Computed values

According to binary-encounter-Bethe (BEB) theory on Hartree-Fock orbitals with an ωB97M-V threshold, gaseous Co(EtCp)2 (name: bis(ethylcyclopentadienyl)cobalt) (remark: not checked against measurements; its ionization threshold is unsure; Hartree-Fock's electronic state may differ from DFT's) has a total electron-impact ionization cross section at 8 eV of 0.430 Å², a total electron-impact ionization cross section at 10 eV of 1.39 Å², a total electron-impact ionization cross section at 12 eV of 2.79 Å², a total electron-impact ionization cross section at 15 eV of 5.38 Å², a total electron-impact ionization cross section at 20 eV of 11.7 Å² and a total electron-impact ionization cross section at 30 eV of 21.7 Å².
At the binary-encounter-Bethe (BEB) theory on Hartree-Fock orbitals with an ωB97M-V threshold level, gaseous YH (name: yttrium monohydride) (remark: not checked against measurements; Hartree-Fock's electronic state may differ from DFT's) shows a total electron-impact ionization cross section at 8 eV of 1.25 Å², a total electron-impact ionization cross section at 10 eV of 2.55 Å², a total electron-impact ionization cross section at 12 eV of 3.73 Å², a total electron-impact ionization cross section at 15 eV of 5.15 Å², a total electron-impact ionization cross section at 20 eV of 6.51 Å² and a total electron-impact ionization cross section at 30 eV of 7.41 Å².
According to binary-encounter-Bethe (BEB) theory on Hartree-Fock orbitals with an ωB97M-V threshold, gaseous Pt(allyl)2 (name: bis(allyl)platinum) (remark: not checked against measurements; Hartree-Fock's electronic state may differ from DFT's) has a total electron-impact ionization cross section at 8 eV of 0.0280 Å², a total electron-impact ionization cross section at 10 eV of 0.544 Å², a total electron-impact ionization cross section at 12 eV of 1.51 Å², a total electron-impact ionization cross section at 15 eV of 3.71 Å², a total electron-impact ionization cross section at 20 eV of 8.07 Å² and a total electron-impact ionization cross section at 30 eV of 14.5 Å².
At the binary-encounter-Bethe (BEB) theory on Hartree-Fock orbitals with an ωB97M-V threshold level, gaseous W(CO)(NH3) (name: ammine(carbonyl)tungsten) (remark: not checked against measurements; Hartree-Fock's electronic state may differ from DFT's) shows a total electron-impact ionization cross section at 8 eV of 0.892 Å², a total electron-impact ionization cross section at 10 eV of 2.20 Å², a total electron-impact ionization cross section at 12 eV of 3.55 Å², a total electron-impact ionization cross section at 15 eV of 5.10 Å², a total electron-impact ionization cross section at 20 eV of 7.18 Å² and a total electron-impact ionization cross section at 30 eV of 10.2 Å².
According to binary-encounter-Bethe (BEB) theory on Hartree-Fock orbitals with an ωB97M-V threshold, gaseous Co(CO)2(NO)(N2) (name: dicarbonyl(dinitrogen)(nitrosyl)cobalt) (remark: not checked against measurements; its ionization threshold is unsure; Hartree-Fock's electronic state may differ from DFT's; spin-contaminated) has a total electron-impact ionization cross section at 8 eV of 0.00886 Å², a total electron-impact ionization cross section at 10 eV of 0.222 Å², a total electron-impact ionization cross section at 12 eV of 0.549 Å², a total electron-impact ionization cross section at 15 eV of 1.06 Å², a total electron-impact ionization cross section at 20 eV of 2.40 Å² and a total electron-impact ionization cross section at 30 eV of 6.15 Å².
According to binary-encounter-Bethe (BEB) theory on Hartree-Fock orbitals with an ωB97M-V threshold, gaseous ZrF(NMe2) (name: (dimethylamido)fluorozirconium) (remark: not checked against measurements; Hartree-Fock's electronic state may differ from DFT's; a ground state's spin is unsure) has a total electron-impact ionization cross section at 8 eV of 0.581 Å², a total electron-impact ionization cross section at 10 eV of 1.34 Å², a total electron-impact ionization cross section at 12 eV of 2.20 Å², a total electron-impact ionization cross section at 15 eV of 3.41 Å², a total electron-impact ionization cross section at 20 eV of 5.90 Å² and a total electron-impact ionization cross section at 30 eV of 9.59 Å².
At the binary-encounter-Bethe (BEB) theory on Hartree-Fock orbitals with an ωB97M-V threshold level, gaseous Co(MeCp)(CO)2 (name: dicarbonyl(methylcyclopentadienyl)cobalt) (remark: not checked against measurements; its ionization threshold is unsure; Hartree-Fock's electronic state may differ from DFT's) shows a total electron-impact ionization cross section at 8 eV of 0.139 Å², a total electron-impact ionization cross section at 10 eV of 0.629 Å², a total electron-impact ionization cross section at 12 eV of 1.28 Å², a total electron-impact ionization cross section at 15 eV of 2.50 Å², a total electron-impact ionization cross section at 20 eV of 5.78 Å² and a total electron-impact ionization cross section at 30 eV of 12.0 Å².
According to binary-encounter-Bethe (BEB) theory on Hartree-Fock orbitals with an ωB97M-V threshold, gaseous ZrMe2 (name: dimethylzirconium) (remark: not checked against measurements; Hartree-Fock's electronic state may differ from DFT's; a ground state's spin is unsure) has a total electron-impact ionization cross section at 8 eV of 0.526 Å², a total electron-impact ionization cross section at 10 eV of 1.26 Å², a total electron-impact ionization cross section at 12 eV of 2.32 Å², a total electron-impact ionization cross section at 15 eV of 3.88 Å², a total electron-impact ionization cross section at 20 eV of 6.68 Å² and a total electron-impact ionization cross section at 30 eV of 9.90 Å².
At the binary-encounter-Bethe (BEB) theory on Hartree-Fock orbitals with an ωB97M-V threshold level, gaseous Co(CO)2(NO)(OH2) (name: aquadicarbonyl(nitrosyl)cobalt) (remark: not checked against measurements; its ionization threshold is unsure; Hartree-Fock's electronic state may differ from DFT's; spin-contaminated) shows a total electron-impact ionization cross section at 8 eV of 0.00793 Å², a total electron-impact ionization cross section at 10 eV of 0.238 Å², a total electron-impact ionization cross section at 12 eV of 0.581 Å², a total electron-impact ionization cross section at 15 eV of 1.13 Å², a total electron-impact ionization cross section at 20 eV of 2.62 Å² and a total electron-impact ionization cross section at 30 eV of 6.29 Å².
According to binary-encounter-Bethe (BEB) theory on Hartree-Fock orbitals with an ωB97M-V threshold, gaseous Ir(NH2)3 (name: triamidoiridium) (remark: not checked against measurements; Hartree-Fock's electronic state may differ from DFT's) has a total electron-impact ionization cross section at 8 eV of 0.0689 Å², a total electron-impact ionization cross section at 10 eV of 0.475 Å², a total electron-impact ionization cross section at 12 eV of 1.41 Å², a total electron-impact ionization cross section at 15 eV of 3.15 Å², a total electron-impact ionization cross section at 20 eV of 5.96 Å² and a total electron-impact ionization cross section at 30 eV of 10.1 Å².
According to binary-encounter-Bethe (BEB) theory on Hartree-Fock orbitals with an ωB97M-V threshold, gaseous HfCl2(OtBu) (name: (tert-butoxo)dichlorohafnium) (remark: not checked against measurements; Hartree-Fock's electronic state may differ from DFT's) has a total electron-impact ionization cross section at 8 eV of 0.130 Å², a total electron-impact ionization cross section at 10 eV of 0.465 Å², a total electron-impact ionization cross section at 12 eV of 0.748 Å², a total electron-impact ionization cross section at 15 eV of 2.57 Å², a total electron-impact ionization cross section at 20 eV of 7.45 Å² and a total electron-impact ionization cross section at 30 eV of 14.4 Å².
At the binary-encounter-Bethe (BEB) theory on Hartree-Fock orbitals with an ωB97M-V threshold level, gaseous GaH2 (name: gallium dihydride) (remark: not checked against measurements) shows a total electron-impact ionization cross section at 8 eV of 0.00855 Å², a total electron-impact ionization cross section at 10 eV of 0.337 Å², a total electron-impact ionization cross section at 12 eV of 0.684 Å², a total electron-impact ionization cross section at 15 eV of 1.37 Å², a total electron-impact ionization cross section at 20 eV of 2.44 Å² and a total electron-impact ionization cross section at 30 eV of 3.62 Å².
At the binary-encounter-Bethe (BEB) theory on Hartree-Fock orbitals with an ωB97M-V threshold level, gaseous MoCp2Cl (name: chlorobis(cyclopentadienyl)molybdenum) (remark: not checked against measurements; its ionization threshold is unsure; Hartree-Fock's electronic state may differ from DFT's) shows a total electron-impact ionization cross section at 8 eV of 0.249 Å², a total electron-impact ionization cross section at 10 eV of 1.01 Å², a total electron-impact ionization cross section at 12 eV of 2.77 Å², a total electron-impact ionization cross section at 15 eV of 6.03 Å², a total electron-impact ionization cross section at 20 eV of 12.2 Å² and a total electron-impact ionization cross section at 30 eV of 21.1 Å².
At the binary-encounter-Bethe (BEB) theory on Hartree-Fock orbitals with an ωB97M-V threshold level, gaseous La(iPr-fmd)2 (name: bis(N,N'-diisopropylformamidinato)lanthanum) (remark: not checked against measurements; Hartree-Fock's electronic state may differ from DFT's) shows a total electron-impact ionization cross section at 8 eV of 3.81 Å², a total electron-impact ionization cross section at 10 eV of 5.19 Å², a total electron-impact ionization cross section at 12 eV of 6.57 Å², a total electron-impact ionization cross section at 15 eV of 10.2 Å², a total electron-impact ionization cross section at 20 eV of 19.6 Å² and a total electron-impact ionization cross section at 30 eV of 33.9 Å².
According to binary-encounter-Bethe (BEB) theory on Hartree-Fock orbitals with an ωB97M-V threshold, gaseous FeCp(NH2) (name: amido(cyclopentadienyl)iron) (remark: not checked against measurements; its ionization threshold is unsure; Hartree-Fock's electronic state may differ from DFT's) has a total electron-impact ionization cross section at 8 eV of 0.0315 Å², a total electron-impact ionization cross section at 10 eV of 0.550 Å², a total electron-impact ionization cross section at 12 eV of 1.53 Å², a total electron-impact ionization cross section at 15 eV of 3.00 Å², a total electron-impact ionization cross section at 20 eV of 6.21 Å² and a total electron-impact ionization cross section at 30 eV of 11.1 Å².
At the binary-encounter-Bethe (BEB) theory on Hartree-Fock orbitals with an ωB97M-V threshold level, gaseous 4-FC6H4NH2 (name: 4-fluoroaniline) (remark: not checked against measurements) shows a total electron-impact ionization cross section at 8 eV of 0.00483 Å², a total electron-impact ionization cross section at 10 eV of 0.487 Å², a total electron-impact ionization cross section at 12 eV of 1.20 Å², a total electron-impact ionization cross section at 15 eV of 2.39 Å², a total electron-impact ionization cross section at 20 eV of 4.97 Å² and a total electron-impact ionization cross section at 30 eV of 9.49 Å².
According to binary-encounter-Bethe (BEB) theory on Hartree-Fock orbitals with an ωB97M-V threshold, gaseous HfF(NMe2)2 (name: bis(dimethylamido)fluorohafnium) (remark: not checked against measurements; Hartree-Fock's electronic state may differ from DFT's) has a total electron-impact ionization cross section at 8 eV of 0.495 Å², a total electron-impact ionization cross section at 10 eV of 1.09 Å², a total electron-impact ionization cross section at 12 eV of 1.99 Å², a total electron-impact ionization cross section at 15 eV of 3.57 Å², a total electron-impact ionization cross section at 20 eV of 7.49 Å² and a total electron-impact ionization cross section at 30 eV of 13.7 Å².
At the binary-encounter-Bethe (BEB) theory on Hartree-Fock orbitals with an ωB97M-V threshold level, gaseous PdCp(NH2) (name: amido(cyclopentadienyl)palladium) (remark: not checked against measurements; Hartree-Fock's electronic state may differ from DFT's) shows a total electron-impact ionization cross section at 8 eV of 0.0890 Å², a total electron-impact ionization cross section at 10 eV of 0.736 Å², a total electron-impact ionization cross section at 12 eV of 1.67 Å², a total electron-impact ionization cross section at 15 eV of 3.40 Å², a total electron-impact ionization cross section at 20 eV of 7.09 Å² and a total electron-impact ionization cross section at 30 eV of 12.6 Å².
According to binary-encounter-Bethe (BEB) theory on Hartree-Fock orbitals with an ωB97M-V threshold, gaseous GaCl2(NH3) (name: amminedichlorogallium) (remark: not checked against measurements) has a total electron-impact ionization cross section at 8 eV of 0.00142 Å², a total electron-impact ionization cross section at 10 eV of 0.273 Å², a total electron-impact ionization cross section at 12 eV of 0.595 Å², a total electron-impact ionization cross section at 15 eV of 2.32 Å², a total electron-impact ionization cross section at 20 eV of 5.09 Å² and a total electron-impact ionization cross section at 30 eV of 8.82 Å².
According to binary-encounter-Bethe (BEB) theory on Hartree-Fock orbitals with an ωB97M-V threshold, gaseous Ag(PH3) (name: (phosphine)silver) (remark: not checked against measurements; Hartree-Fock's electronic state may differ from DFT's) has a total electron-impact ionization cross section at 8 eV of 1.14 Å², a total electron-impact ionization cross section at 10 eV of 1.90 Å², a total electron-impact ionization cross section at 12 eV of 2.49 Å², a total electron-impact ionization cross section at 15 eV of 3.44 Å², a total electron-impact ionization cross section at 20 eV of 5.51 Å² and a total electron-impact ionization cross section at 30 eV of 8.12 Å².
According to binary-encounter-Bethe (BEB) theory on Hartree-Fock orbitals with an ωB97M-V threshold, gaseous InMe(dmp) (name: (3-dimethylaminopropyl)(methyl)indium) (remark: not checked against measurements) has a total electron-impact ionization cross section at 8 eV of 0.652 Å², a total electron-impact ionization cross section at 10 eV of 1.38 Å², a total electron-impact ionization cross section at 12 eV of 2.30 Å², a total electron-impact ionization cross section at 15 eV of 4.24 Å², a total electron-impact ionization cross section at 20 eV of 8.78 Å² and a total electron-impact ionization cross section at 30 eV of 15.6 Å².
According to binary-encounter-Bethe (BEB) theory on Hartree-Fock orbitals with an ωB97M-V threshold, gaseous Mo(NtBu)Br (name: bromo(tert-butylimido)molybdenum) (remark: not checked against measurements; Hartree-Fock's electronic state may differ from DFT's) has a total electron-impact ionization cross section at 8 eV of 0.0321 Å², a total electron-impact ionization cross section at 10 eV of 0.319 Å², a total electron-impact ionization cross section at 12 eV of 1.20 Å², a total electron-impact ionization cross section at 15 eV of 3.52 Å², a total electron-impact ionization cross section at 20 eV of 8.14 Å² and a total electron-impact ionization cross section at 30 eV of 14.5 Å².
According to binary-encounter-Bethe (BEB) theory on Hartree-Fock orbitals with an ωB97M-V threshold, gaseous Ru(CO)(PMe3) (name: carbonyl(trimethylphosphine)ruthenium) (remark: not checked against measurements; Hartree-Fock's electronic state may differ from DFT's; a ground state's spin is unsure) has a total electron-impact ionization cross section at 8 eV of 0.657 Å², a total electron-impact ionization cross section at 10 eV of 1.80 Å², a total electron-impact ionization cross section at 12 eV of 3.11 Å², a total electron-impact ionization cross section at 15 eV of 5.24 Å², a total electron-impact ionization cross section at 20 eV of 9.81 Å² and a total electron-impact ionization cross section at 30 eV of 16.4 Å².
At the binary-encounter-Bethe (BEB) theory on Hartree-Fock orbitals with an ωB97M-V threshold level, gaseous Ru(MeCp)(dmpd) (name: (2,4-dimethylpentadienyl)(methylcyclopentadienyl)ruthenium) (remark: not checked against measurements; Hartree-Fock's electronic state may differ from DFT's) shows a total electron-impact ionization cross section at 8 eV of 0.308 Å², a total electron-impact ionization cross section at 10 eV of 1.24 Å², a total electron-impact ionization cross section at 12 eV of 3.10 Å², a total electron-impact ionization cross section at 15 eV of 6.35 Å², a total electron-impact ionization cross section at 20 eV of 13.8 Å² and a total electron-impact ionization cross section at 30 eV of 24.8 Å².